ωB97M-V//r2SCAN+rVV10 predicts that Cr(CO)6 on hydroxylated anatase TiO2(001) with 4.7 terminal OH per nm² (coverage 0.78 per nm², intact) (remark: not checked against measurements; the real surface's reconstruction is left out) has an electronic adsorption energy ΔE_ads, exothermic negative of -0.58 eV.